First-principles data

Compound  Space group  Method  Result
Te$_{4}$S  P3$_{2}$21  r²SCAN+rVV10  bulk elastic modulus 23 GPa
CdGa$_{2}$GeN$_{4}$  Pmn2$_{1}$  r²SCAN+rVV10  shear modulus 92 GPa; elastic modulus 236 GPa